First-principles data

Compound & Symmetry & Case & Functional & Remark & Result \\
\hline
NbZr2Al3N6 & P3m1, #156 & - & DFT (PBE) & - & electronic DOS in a window of about ±0.4 eV centered on the Fermi energy 0.194 states/eV per atom \\
TiTa2NbC4 & P2/m, #10 & +1.6% uniaxial deformation along [010] & r2SCAN meta-GGA & - & electronic DOS in a window of about ±0.2 eV centered on the Fermi energy 0.316 states/eV per atom \\
In3B5As8 & Pm & - & DFT (PBE) & - & formation energy 0.2 eV per atom \\
ordered Cd0.5Zn0.5S0.5Se0.5 & R3m, #160 & - & PET-OMat-S (machine-learned potential) & - & average volume per atom 25 A^3/atom \\
tin disulfide & - & two-dimensional structure & r2SCAN meta-GGA & - & directionally averaged hole effective mass (harmonic mean) 0.474 m_e; average in-plane Young's modulus Y_2D 96.68 N/m \\
Ti2N2O & Cmc21, #36 & - & DFT (PBE) & doubtful & directionally averaged hole effective mass (harmonic mean) 1.827 m_e \\
Sb & Pm-3m & started as Pm-3m & PBE+D3(BJ) & - & electronic DOS in a window of about ±0.4 eV centered on the Fermi energy 0.485 states/eV per atom; relative energy E_rel (reference: R-3m structure) 0.00 meV atom⁻¹ \\
Sr2RuSnO6 & I4/m, #87 & ε = +2.4% along [100], all other strain components zero & vdW-DF-C09 & not the ground state & electronic DOS in a window of about ±0.2 eV centered on the Fermi energy 0.403 states/eV per atom; spin polarisation of the electronic states near the Fermi level -98.39 %; maximum spin magnetic moment on a single atom 1.357 μ_B \\